First-principles data

crystal & symmetry & system & method & result & measured \\
\hline
HfSn2SiO8 & I-4m2 & Al substituting for Si, 1 in 4 & r2SCAN+D3(BJ)-ATM & theoretical largest gap near E$_{F}$ 3.071 eV; theoretical energy gap between occupied and unoccupied states 0.057 eV & - \\
triclinic Cu$_{3}$Mo$_{2}$O$_{9}$ & P$\bar{1}$ & Br atom occupying an O lattice site (site 3 of 9), substitution level 1/18 & hybrid DFT (HSE06) & theoretical largest gap near E$_{F}$ 2.234 eV; theoretical energy gap between occupied and unoccupied states 0.410 eV; total spin magnetic moment of the cell 5 μB; highest spin moment of any atom 0.758 μB & - \\
orthorhombic MnSe (manganese selenide) & Pmm2 & - & hybrid DFT (HSE06) & theoretical largest gap near E$_{F}$ 2.298 eV; theoretical energy gap between occupied and unoccupied states 2.298 eV; highest spin moment of any atom 4.489 μB & MnSe (NaCl type, Fm-3m): band gap = 2.5 eV \\
monoclinic MgCd$_{2}$Zn$_{3}$Se$_{6}$ & Cm & Cl atom occupying a Se lattice site (next to 3 Cd and 1 Zn), 8.33% Cl-doped & hybrid DFT (HSE06) & theoretical largest gap near E$_{F}$ 1.862 eV; theoretical energy gap between occupied and unoccupied states 0.000 eV & - \\